Simulation summary

## Na2NpPuS4 (P2/m)
DFT (r2SCAN) results
mean Na Bader volume: 9.6 Å³
mean Np Bader volume: 20.9 Å³
mean Pu Bader volume: 20.6 Å³
mean S Bader volume: 32.8 Å³

## ordered SrAu3In0.5Al0.5 (C2/m)
DFT (r2SCAN) results
mean Sr Bader volume: 20.3 Å³
mean Au Bader volume: 28.5 Å³
mean In Bader volume: 21.9 Å³
mean Al Bader volume: 7.8 Å³